- α-cristobalite SiO2(101) surface with 4.9 single silanols/nm², etch step (*O)3SiBr + HCl(g) → (*O)2SiBrCl + *OH (HCl breaking the Si-O back bond), 1.63 nm² surface cell: HSE06-D3(BJ)//r²SCAN+rVV10 with a ωB97M-V cluster correction (remark: not checked against measurements) reactant adsorption energy (negative if bound) -0.47 eV
- OH-terminated amorphous InGaZnO4 (6.9 OH nm⁻²), In atom (bonded to 3 N, and to O of the surface) of intact adsorbed In(NMe2)3, adsorbate coverage of 0.86 per nm²: PBEsol ΔSCF on r²SCAN+rVV10 geometries (remark: its lab check passed, but had no case like this; one small patch, and a learned potential made the glass; the surface is metastable, as it has a lower form) ΔBE(In 3d5/2) vs. the substrate peak 1.16 eV
- interstitial H near the interface of SiO2 on Si(001) (model 3), 1.3 Å into the amorphous SiO2 from interface 1, bonded to 1 Si at charge +1, bonded to 1 Si at charge -1, Fermi level at the VBM of Si, against H2 molecules: HISS (remark: one site in one model; not checked against measurements) formation energy of the defect with charge q = +1 -0.66 eV
- (01-12) GaF3 at the fivefold site, reaction Ga* + 3 F* + 2 iPrOH(g) → Ga vacancy + GaF(OiPr)2(g) + 2 HF(g) at a top Ga atom (originally bonded to 5 F), 2.01 nm² surface cell: r²SCAN+rVV10 (remark: this method missed its lab check on which materials etch) overall reaction energy per atom removed 5.12 eV
- bare Rh(111), ordered monolayer of the phosphonic acid C8H19O3P (R-PO(OH)2 → RPO3H* + ½ H2, R = octyl), 3.22 molecules per nm², 1 per cell: rev-vdW-DF2 (remark: this kind of calculation missed its lab check; such tilts were far too large) angle between the chain axis and the surface normal 54 deg
- Ga at the Si site near the SiO2-on-Al0.25Ga0.75N polar-face interfaces, N-face (000-1) Al0.25Ga0.75N/a-SiO2 interface 2, site 5.8 Å into the SiO2, bonded to 4 O: TASK (remark: one site in one model; a metastable level in HSE06; the same calculation in HSE06 missed its lab check) (0/-1) charge transition level above the VBM of Al0.25Ga0.75N 0.14 eV
- amorphous In-Ga-Zn oxide (In:Ga:Zn = 2:3:1), Ga atom (bonded to 4 O; to 5 O without the defect; 3.70 Å from the defect) at interstitial H (charge -1; as a hydroxyl; nearest metals Ga at 2.3 Å, Zn at 2.5 Å, Zn at 2.8 Å, Ga at 2.9 Å and In at 2.9 Å): r2SCAN (remark: such values missed their lab check; a learned potential made the glass; it may ionize in a larger cell; metals trap two of the electrons, and in HSE06 such forms are almost never as stable as charge +1) gallium-71 quadrupolar coupling C_Q -24.6 MHz, ηQ 0.78
- sapphire (Al2O3), point defect Pb_{Al}, charge 0, spin 1/2, about C3 symmetry, nucleus: Al with 6 O at 1.83 to 2.01 Å, 3.37 Å from the atom with the most spin, mean of 3 alike: HSE06 (remark: the isotropic part lacks core polarization) ²⁷Al principal hyperfine constant Aii (smallest in magnitude) -2.71 MHz, principal ²⁷Al hyperfine coupling of second-largest magnitude -3.79 MHz, principal ²⁷Al hyperfine coupling of largest magnitude -4.24 MHz